Computed values

amorphous HfO$_{2}$ with 6.7 OH/nm², reaction HfCpCl3 → Hf(C5H5)Cl2* + Cl* (HfCpCl3 = trichloro(cyclopentadienyl)hafnium), 1.19 nm² of surface per supercell; optB88-vdW//r2SCAN+rVV10 (remark: r2SCAN+rVV10 missed its lab check on barriers; one patch of a glass that a learned potential made); activation barrier from the adsorbed state 0.69 eV; saddle-point energy relative to the isolated reactants -1.51 eV
near-interfacial V_O in a stack of nitrided SiO$_{2}$ on the polar basal planes of 4H-SiC, 2.0 Å into the amorphous SiO2 from interface 1, the Si face, (0001), of 4H-SiC against nitrided SiO2, at a site bonded to 2 Si, Fermi level at the VBM of 4H-SiC, against O2 molecules; r2SCAN (remark: one site in one model; probably a metastable form; not checked against measurements); E$_{f}$ (q = +2) 3.06 eV; E$_{f}$ (q = +1) 5.70 eV
gas-phase reaction Cu(acac)(C2Me2) → Cu(acac) + butyne, C2Me2: 2-butyne, acac: acetylacetonato, butyne: 2-butyne; ωB97M-V//PBE0-D3(BJ) (remark: this method missed its lab check); bond dissociation enthalpy (BDE) at 298 K 147.5 kJ/mol; Gibbs energy change on reaction at 298 K and 1 bar 99 kJ/mol; Gibbs energy change on reaction at 500 K and 1 bar 63 kJ/mol; Gibbs energy change on reaction at 700 K and 1 bar 28 kJ/mol
•N≡Ga3 center near the interface of Al$_{2}$O$_{3}$ on GaN(0001), 1.1 Å into the GaN from interface 2, the N face, (000-1), of GaN against Al2O3, total charge +1, reaction: among the atoms of N-H + H on an anion, a step that breaks N-H and O-H and forms N-H, Al-O and O-H; HISS + transition-state theory with a kT/h prefactor (remark: one path at one site in one model; a more direct path may be much lower; the reactants have a lower arrangement; not checked against measurements); common logarithm of the forward rate coefficient in s⁻¹, with zero-point correction, at 125 °C 1.9; common logarithm of the forward rate coefficient in s⁻¹, with zero-point correction, at 400 °C 6.7
reaction Si(CH3)2(N(C(CH3)(NCH3))(CH3))* → Si(CH3)(N(C(CH3)(NCH3))(CH3))* + CH3* on Ir(111); harmonic transition-state theory on RPBE//rev-vdW-DF2 (remark: only an estimate, as no saddle converged); base-10 logarithm of the forward reaction rate constant in s⁻¹ at 200 °C 6.3; base-10 logarithm of the forward reaction rate constant in s⁻¹ at 300 °C 7.4; base-10 logarithm of the forward reaction rate constant in s⁻¹ at 400 °C 8.1; log10(k$_{rev}$/s⁻¹) at 300 °C, per site at unit coverages 1.7
Ru(0001) surface with a 1/4 ML p(2×2) oxygen adlayer in hcp hollow sites, surface O atom (bonded to 3 Ru, and to Ta of the adsorbate; 0.1 Å above the adsorbate-free surface's top heavy atom) beside intact adsorbed TaCl5, surface concentration Γ = 0.99 nm⁻²; r2SCAN ΔSCF on r2SCAN+rVV10 geometries (remark: its lab check passed, but had no case like this); binding energy E$_{b}$ of the oxygen 1s level with respect to the Fermi energy after calibration to one experimental line 531.01 eV
near-interface O vacancy in Al$_{2}$O$_{3}$/4H-SiC(0001), Si-face (0001) 4H-SiC/a-Al$_{2}$O$_{3}$ interface 1, site 5.9 Å into the Al$_{2}$O$_{3}$, bonded to 3 Al; HSE06 (remark: one site in one model); total spin magnetic moment (q = 0) 0.00 Bohr magnetons; shortest Al···Al separation across the vacancy, charge state 0 2.65 angstrom
low-density amorphous InGaZnO$_{4}$ (5.53 g/cm³), Ga atom (with a share of the trapped electrons; neighbours O at 1.81, 1.83 and 1.97 Å; nearest metal Ga at 2.46 Å; 2.46 Å from the defect) at interstitial H (charge -1; as a hydroxyl; nearest metals Zn at 2.4 Å, Ga at 2.5 Å, In at 2.5 Å, In at 2.8 Å and Ga at 3.2 Å); HSE06 ΔSCF on r2SCAN geometries (remark: not checked against measurements; a learned potential made the glass; metals trap two of the electrons, and in HSE06 such forms are almost never as stable as charge +1; includes a lasting rearrangement of the glass; without the cell's charged background, about 0.2 eV higher per unit of positive charge); Ga 2p core-level shift (CLS) from the mean Ga binding energy in the pristine film -0.26 eV
P42/nmc tetragonal HfO$_{2}$, Mg on 3.12% of cation sites, compensating O vacancies on 1.56% of O sites, lattice-matched to the polar phase's (111) plane under -2% biaxial strain, own minimum-energy orientation, cation disorder from a single Hf$_{31}$MgO$_{63}$ SQS; LDA (remark: not checked against measurements; the tetragonal cell is distorted, and is tetragonal only on average); calculated E$_{gap}$ (counting any defect levels) 4.23 eV
the gas-phase abstraction SiH2I2 + H → SiH2I + HI; r2SCAN-D4//ωB97X-D3(BJ) (remark: the same calculation in ωB97M-V missed its lab check on activation energies; the saddle lies below the separated products); enthalpy of activation at 298 K (doublet pathway, from separated reactants) -9.7 kJ/mol
rutile modification of TiO$_{2}$, coherent (001) epitaxy on MoO$_{2}$, no misfit relaxation, film symmetry I$\bar{4}$; PBEsol (remark: not checked against measurements); total-energy difference (strained minus stress-free cell) 134.0 meV per formula unit; in-plane stress (σ$_{xx}$ + σ$_{yy}$)/2 (tensile positive) 9.0 GPa; epitaxial strain (biaxial, positive if tensile) 5.49 %
NiAl(110) slab, initially bare, with H surface coverage of 17.3 atoms per square nanometre, removal of one surface atom as AlH3(g), periodic surface cell, 0.92 nm² in area; rev-vdW-DF2//r2SCAN+rVV10 (remark: not checked against measurements; an upper bound); minimum removal energy over the sites sampled, any ligands coming from the surface 3.11 eV